Q: What does HSE give for InLaTe2 [R3m] (-2% [11-20] uniaxial strain)?
A: The theoretical smallest direct gap is 1.902 eV.